DFT results

AlSb0.9375As0.0625/InAs0.125P0.5625Sb0.3125 (substrate: Al0.0625Ga0.9375Sb(001)) by HSE06 + spin-orbit coupling → band offset VBM(AlAs0.0625Sb0.9375) − VBM(InAs0.125P0.5625Sb0.3125) 0.0314 eV, calculated band gap of AlSb0.9375As0.0625 1.51 eV
GaTa (space group P4/mmm, tetragonal) by r²SCAN → smallest commensurate supercell area on ZnO(0001) with strain ≤ 2% 45 Å², in-plane strain for the best simple epitaxial match to (0001)-oriented ZnO 14.6 %
fcc Cu(111) on top of InSe(0001) (P63/mmc) by r2SCAN+rVV10 (remark: this method failed a lab check: work of separation) → work of separation per unit area 0.797 J/m²
cubic CdS(110) on top of hexagonal CaIn2P2(10-10) by r2SCAN+rVV10 → work of separation per unit area 0.697 J/m², d_min (film–substrate) 2.51 Å, interface dipole potential step ΔV 0.916 eV
P-3m1 Sb2Te(0001) on Pmc21 InGaN2(010) [wurtzite (10-10)] by r2SCAN+rVV10 (remark: this method failed a lab check: work of separation) → work of separation per unit area 0.840 J/m²
tetragonal Si3Ge(110) [diamond structure (100)] on top of tetragonal AuI(001) by r2SCAN+rVV10 → work of separation per unit area 0.209 J/m², d_min (film–substrate) 2.83 Å, interface dipole potential step ΔV 0.530 eV
pyrochlore-type La2Zr2O7(110) on top of cubic CdSe(110) by r2SCAN+rVV10 → work of separation per unit area 0.463 J/m², d_min (film–substrate) 2.17 Å, interface dipole potential step ΔV -0.999 eV
orthorhombic Cu2ZnSiS4(010)/trigonal Ge2Sb2Te5(0001) stack by r2SCAN+rVV10 with HSE06 band edges → band offset VBM(Cu2ZnSiS4) − VBM(Ge2Sb2Te5) -1.07 eV, band offset CBM(Cu2ZnSiS4) − CBM(Ge2Sb2Te5) 1.29 eV
AlSb0.875As0.125/Ga0.25Al0.75Sb (substrate: Ga0.25Al0.75Sb(001)) by HSE06 + spin-orbit coupling → band offset CBM(Al0.75Ga0.25Sb) − CBM(AlAs0.125Sb0.875) 0.107 eV, band offset VBM(AlAs0.125Sb0.875) − VBM(Al0.75Ga0.25Sb) -0.132 eV, calculated band gap of AlSb0.875As0.125 1.44 eV, calculated band gap of Ga0.25Al0.75Sb 1.42 eV
cubic ZnSe(111)A/trigonal La2O3(0001) stack by r2SCAN+rVV10 with HSE06 band edges → band offset VBM(ZnSe) − VBM(La2O3) 2.06 eV, band offset CBM(ZnSe) − CBM(La2O3) -0.877 eV
tetragonal Zr3GeO8(001) on top of K2NiF4-type Ba2ZrS4(001) by r2SCAN+rVV10 → work of separation per unit area 0.852 J/m², d_min (film–substrate) 2.77 Å, interface dipole potential step ΔV 1.45 eV
HfB2/BeTe(110) stack by r²SCAN → γ_int 1.95 J/m²